Task: estimate the RPBE//r²SCAN+rVV10 result for the reaction O-W(NtBu)2(NMe2)* + NH3 → O-W(NtBu)2(NH2)* + HNMe2 (co-reactant's ligand exchange; following O-H* + W(NtBu)2(NMe2)2 → O-W(NtBu)2(NMe2)* + HNMe2; the grafted W is bonded to one O of the surface) on OH-terminated α-cristobalite SiO2(101) with 4.9 OH nm⁻² as single silanols (cell area 1.63 nm²) (remark: r2SCAN+rVV10 missed its lab check on barriers; a higher saddle may lie on the way).
Answer: activation barrier (from the adsorbed state) 1.35 eV, transition-state energy (relative to the separated reactants) 1.00 eV, reverse barrier (largest rise from a minimum to a saddle) 0.09 eV and overall barrier (largest rise from any state to a later one, desorption included) 1.35 eV